rhombohedral Mn2Ni4InSb [R-3m, No. 166] / PET-OMat-S (machine-learned potential) / lowest optical phonon at the zone centre (negative if imaginary): 56.26 cm⁻¹
bulk Janus 3R-MoSSe, biaxially strained by -2% in the (0001) plane / GFN1-xTB (tight binding) (remark: doubtful: it relaxed to a cell whose proportions differ from the given one's by over 8%) / lowest optical phonon at the zone centre (negative if imaginary): 172.9 cm⁻¹
orthorhombic Mg2Zn2SeTe3 [Pmm2, No. 25], +5.4% shear, axes [001] and [010] / PET-MAD-S 1.6 (machine-learned potential) / lowest optical phonon at the zone centre (negative if imaginary): 48.66 cm⁻¹
rhombohedral Pb2SnTiO6 [R3m, No. 160] / PBEsol / lowest optical phonon at the zone centre (negative if imaginary): -101.0 cm⁻¹ / mean electronic relative permittivity: 6.759 / long-wavelength refractive index (mean over directions): 2.600 / birefringence (extraordinary less ordinary index): -0.032
IrBr3, two-dimensional (2D) nanosheet / r²SCAN / lowest optical phonon at the zone centre (negative if imaginary): 80.16 cm⁻¹
hexagonal LaRu3Si2 [P6/mmm, No. 191] / MACE-MPA-0 (machine-learned potential) / lowest optical phonon at the zone centre (negative if imaginary): 63.08 cm⁻¹
CaF2-type NiSi2, under uniaxial strain of -3% in the [110] direction / GFN1-xTB (tight binding) / lowest optical phonon at the zone centre (negative if imaginary): 128.4 cm⁻¹
cubic CuLi2Sn [Fm-3m, No. 225] / PET-OMat-S (machine-learned potential) / lowest optical phonon at the zone centre (negative if imaginary): 71.81 cm⁻¹
Ruddlesden-Popper Ba2PbO4 / PBEsol / lowest optical phonon at the zone centre (negative if imaginary): 68.91 cm⁻¹ / mean electronic relative permittivity: 5.138 / long-wavelength refractive index (mean over directions): 2.267
orthorhombic PbSrHfSnO6 [Pmmm, No. 47], at 6 GPa / PBE / lowest optical phonon at the zone centre (negative if imaginary): -159.4 cm⁻¹
tetragonal PbTiO2Se [P4/mmm, No. 123] / r²SCAN / lowest optical phonon at the zone centre (negative if imaginary): -373.0 cm⁻¹
orthorhombic Na2MoO4 [Cmcm, No. 63], with the lattice vectors of Na2CrO4 / PBE / lowest optical phonon at the zone centre (negative if imaginary): 26.48 cm⁻¹
W2SiC [P4/mmm], on the lattice of Ta2SiC / PBE / lowest optical phonon at the zone centre (negative if imaginary): -142.2 cm⁻¹
hexagonal WSn2 [P6_222, No. 180] / PBE / lowest optical phonon at the zone centre (negative if imaginary): 73.61 cm⁻¹
tetragonal HgMgSeTe [P4/mmm, No. 123] / LDA (remark: doubtful) / lowest optical phonon at the zone centre (negative if imaginary): 45.08 cm⁻¹
Pt3Zn2Al [P4/mmm] / PET-OMat-S (machine-learned potential) / lowest optical phonon at the zone centre (negative if imaginary): 50.31 cm⁻¹